ωB97M(2)//PBE0-D3(BJ) predicts that the gas-phase reaction BH2(OH) → BH(OH) + H (remark: not checked against measurements) has a bond dissociation energy at 298 K (as an enthalpy) of 436.2 kJ mol⁻¹. PBE0-D3(BJ) gives the gas-phase reaction In(Me-amd) → In + Me-amd (Me-amd: N,N'-dimethylacetamidinato) (remark: not checked against measurements; spin-orbit coupling is treated only roughly) a bond dissociation energy at 298 K (as an enthalpy) of 302.4 kJ mol⁻¹ and a ΔS_rxn at 298 K and 1 bar of 122 J/(mol K). ωB97M(2)//PBE0-D3(BJ) gives the gas-phase reaction GaMe3(AsH3) → GaMe3 + AsH3 (remark: this method missed its lab check) a bond dissociation energy at 298 K (as an enthalpy) of 22.7 kJ mol⁻¹. r2SCAN-D4//PBE0-D3(BJ) gives the gas-phase reaction MnCp(CO)2(N2) → MnCp(CO)2 + N2 (remark: this method missed its lab check; a ground state's spin is unsure) a bond dissociation energy at 298 K (as an enthalpy) of 127.9 kJ mol⁻¹. ωB97M-V//PBE0-D3(BJ) predicts that the gas-phase reaction SiCl2(NMe2)2 → SiCl(NMe2)2 + Cl has a bond dissociation energy at 298 K (as an enthalpy) of 489.3 kJ mol⁻¹, a Gibbs free energy of reaction at 298 K and 1 bar of 445 kJ mol⁻¹, a Gibbs free energy of reaction at 500 K and 1 bar of 414 kJ mol⁻¹ and a Gibbs free energy of reaction at 700 K and 1 bar of 383 kJ mol⁻¹. ωB97M-V//PBE0-D3(BJ) gives the gas-phase reaction WF6(NH2Me) → WF6 + MeNH2 (remark: this method missed its lab check) a bond dissociation energy at 298 K (as an enthalpy) of 64.0 kJ mol⁻¹, a Gibbs free energy of reaction at 298 K and 1 bar of 17 kJ mol⁻¹, a Gibbs free energy of reaction at 500 K and 1 bar of -16 kJ mol⁻¹ and a Gibbs free energy of reaction at 700 K and 1 bar of -48 kJ mol⁻¹. r2SCAN-D4//PBE0-D3(BJ) predicts that the gas-phase reaction B(SiH3)Cl2 → BCl2 + SiH3 (remark: not checked against measurements) has a bond dissociation energy at 298 K (as an enthalpy) of 327.7 kJ mol⁻¹. ωB97M(2)//PBE0-D3(BJ) gives the gas-phase reaction AuCl(CO) → AuCl + CO (remark: this method missed its lab check) a bond dissociation energy at 298 K (as an enthalpy) of 217.9 kJ mol⁻¹. PBE0-D3(BJ) predicts that the gas-phase reaction Si(OMe)3(O2CH) → Si(OMe)3 + O2CH (remark: not checked against measurements) has a bond dissociation energy at 298 K (as an enthalpy) of 499.9 kJ mol⁻¹ and a ΔS_rxn at 298 K and 1 bar of 180 J/(mol K). CCSD(T)//PBE0-D3(BJ) gives the gas-phase reaction Si(NMe2)(OiPr)3 → Si(OiPr)3 + NMe2 (remark: not checked against measurements) a bond dissociation energy at 298 K (as an enthalpy) of 437.2 kJ mol⁻¹. ωB97M(2)//PBE0-D3(BJ) predicts that the gas-phase reaction TaCl4(NH2) → TaCl3(NH2) + Cl has a bond dissociation energy at 298 K (as an enthalpy) of 384.4 kJ mol⁻¹. ωB97M-V//PBE0-D3(BJ) predicts that the gas-phase reaction SnMe3F → SnMe3 + F has a bond dissociation energy at 298 K (as an enthalpy) of 519.2 kJ mol⁻¹, a Gibbs free energy of reaction at 298 K and 1 bar of 479 kJ mol⁻¹, a Gibbs free energy of reaction at 500 K and 1 bar of 450 kJ mol⁻¹ and a Gibbs free energy of reaction at 700 K and 1 bar of 422 kJ mol⁻¹. ωB97M-V//PBE0-D3(BJ) predicts that the gas-phase reaction PbF2 → PbF + F (remark: spin-orbit coupling is treated only roughly) has a bond dissociation energy at 298 K (as an enthalpy) of 427.3 kJ mol⁻¹, a Gibbs free energy of reaction at 298 K and 1 bar of 393 kJ mol⁻¹, a Gibbs free energy of reaction at 500 K and 1 bar of 369 kJ mol⁻¹ and a Gibbs free energy of reaction at 700 K and 1 bar of 345 kJ mol⁻¹. ωB97M(2)//PBE0-D3(BJ) gives the gas-phase reaction SeMe(NEtMe) → SeMe + NEtMe (remark: not checked against measurements) a bond dissociation energy at 298 K (as an enthalpy) of 209.0 kJ mol⁻¹. PBE0-D3(BJ) predicts that the gas-phase reaction SbMe2I → SbMe2 + I has a bond dissociation energy at 298 K (as an enthalpy) of 235.1 kJ mol⁻¹ and a ΔS_rxn at 298 K and 1 bar of 125 J/(mol K). ωB97M(2)//PBE0-D3(BJ) predicts that the gas-phase reaction InH3(NCMe) → InH3 + MeCN (NCMe: acetonitrile) (remark: this method missed its lab check) has a bond dissociation energy at 298 K (as an enthalpy) of 52.8 kJ mol⁻¹. PBE0-D3(BJ) gives the gas-phase reaction Ir(thd)3 → Ir(thd)2 + thd (thd: 2,2,6,6-tetramethyl-3,5-heptanedionato) (remark: not checked against measurements) a bond dissociation energy at 298 K (as an enthalpy) of 330.5 kJ mol⁻¹ and a ΔS_rxn at 298 K and 1 bar of 258 J/(mol K). ωB97M-V//PBE0-D3(BJ) predicts that the gas-phase reaction SeMe(OMe) → SeMe + OMe (remark: not checked against measurements) has a bond dissociation energy at 298 K (as an enthalpy) of 213.0 kJ mol⁻¹, a Gibbs free energy of reaction at 298 K and 1 bar of 168 kJ mol⁻¹, a Gibbs free energy of reaction at 500 K and 1 bar of 137 kJ mol⁻¹ and a Gibbs free energy of reaction at 700 K and 1 bar of 106 kJ mol⁻¹. CCSD(T)//PBE0-D3(BJ) gives the gas-phase reaction ZnMeI → ZnI + Me (remark: the same calculation in ωB97M-V missed its lab check) a bond dissociation energy at 298 K (as an enthalpy) of 313.5 kJ mol⁻¹. CCSD(T)//PBE0-D3(BJ) gives the gas-phase reaction NbCl5(NH3) → NbCl5 + NH3 (remark: not checked against measurements) a bond dissociation energy at 298 K (as an enthalpy) of 107.2 kJ mol⁻¹. CCSD(T)//PBE0-D3(BJ) gives the gas-phase reaction As(vinyl)3 → As(vinyl)2 + vinyl (remark: not checked against measurements) a bond dissociation energy at 298 K (as an enthalpy) of 282.4 kJ mol⁻¹. ωB97M-V//PBE0-D3(BJ) predicts that the gas-phase reaction TiCl3Br → TiCl2Br + Cl has a bond dissociation energy at 298 K (as an enthalpy) of 350.9 kJ mol⁻¹, a Gibbs free energy of reaction at 298 K and 1 bar of 308 kJ mol⁻¹, a Gibbs free energy of reaction at 500 K and 1 bar of 278 kJ mol⁻¹ and a Gibbs free energy of reaction at 700 K and 1 bar of 250 kJ mol⁻¹. ωB97M(2)//PBE0-D3(BJ) predicts that the gas-phase reaction AlMe2Br → AlMe2 + Br (remark: not checked against measurements) has a bond dissociation energy at 298 K (as an enthalpy) of 446.7 kJ mol⁻¹. ωB97M-V//PBE0-D3(BJ) predicts that the gas-phase reaction TiMe4 → TiMe3 + Me has a bond dissociation energy at 298 K (as an enthalpy) of 255.4 kJ mol⁻¹, a Gibbs free energy of reaction at 298 K and 1 bar of 207 kJ mol⁻¹, a Gibbs free energy of reaction at 500 K and 1 bar of 173 kJ mol⁻¹ and a Gibbs free energy of reaction at 700 K and 1 bar of 139 kJ mol⁻¹. ωB97M(2)//PBE0-D3(BJ) gives the gas-phase reaction Ti(OMe)4(OMe2) → Ti(OMe)4 + Me2O (remark: not checked against measurements) a bond dissociation energy at 298 K (as an enthalpy) of 40.3 kJ mol⁻¹. r2SCAN-D4//PBE0-D3(BJ) gives the gas-phase reaction Ru(hfac)3 → Ru(hfac)2 + hfac (hfac: hexafluoroacetylacetonato) (remark: not checked against measurements) a bond dissociation energy at 298 K (as an enthalpy) of 356.9 kJ mol⁻¹. PBE0-D3(BJ) predicts that the gas-phase reaction Cu(OtBu) → Cu + OtBu (remark: not checked against measurements) has a bond dissociation energy at 298 K (as an enthalpy) of 236.6 kJ mol⁻¹ and a ΔS_rxn at 298 K and 1 bar of 125 J/(mol K). ωB97M(2)//PBE0-D3(BJ) gives the gas-phase reaction SnMe2F2 → SnMe2F + F a bond dissociation energy at 298 K (as an enthalpy) of 508.8 kJ mol⁻¹. ωB97M(2)//PBE0-D3(BJ) gives the gas-phase reaction GeH3(OSiMe3) → GeH3 + OSiMe3 (remark: not checked against measurements) a bond dissociation energy at 298 K (as an enthalpy) of 437.9 kJ mol⁻¹. ωB97M(2)//PBE0-D3(BJ) gives the gas-phase reaction TiCl3(NEtMe) → TiCl3 + NEtMe (remark: not checked against measurements) a bond dissociation energy at 298 K (as an enthalpy) of 317.5 kJ mol⁻¹. r2SCAN-D4//PBE0-D3(BJ) predicts that the gas-phase reaction Si(SiH3)Cl3 → SiCl3 + SiH3 has a bond dissociation energy at 298 K (as an enthalpy) of 296.7 kJ mol⁻¹. ωB97M(2)//PBE0-D3(BJ) predicts that the gas-phase reaction Ti(hmds)(OMe)3 → Ti(OMe)3 + hmds (hmds: bis(trimethylsilyl)amido) (remark: not checked against measurements) has a bond dissociation energy at 298 K (as an enthalpy) of 382.9 kJ mol⁻¹.